DFT results

## a single Fe adatom at a close-packed step of fcc Co(100)
RPBE results
remark: the same calculation in r2SCAN+rVV10 missed its lab check on metal adatoms
energy change on adsorbing a free atom at the step's foot (negative if bound): -4.087 eV

## indium zinc oxide (amorphous, 1 In per 2 Zn), In atom (bonded to 6 O at 2.15 to 2.48 Å), defect-free, melt-quenched sample 5
LAK on r2SCAN geometries results
remark: such values missed their lab check, which had only other elements; a learned potential made the glass
¹¹⁵In NMR quadrupolar coupling parameter C_Q: 249 MHz